Simulation summary

At the LDA level, NiRhAl3 [Cmcm] (remark: doubtful: it includes the strain energy of another functional's geometry) shows an energy of mixing from Ni2Al3 and Rh2Al3 in the I4/mmm structure of 15.48 meV/atom. According to TPSS, Ni3RhAl6 [Amm2] (remark: doubtful: it includes the strain energy of another functional's geometry) has an energy of mixing from Ni2Al3 and Rh2Al3 in the I4/mmm structure of 11.41 meV/atom.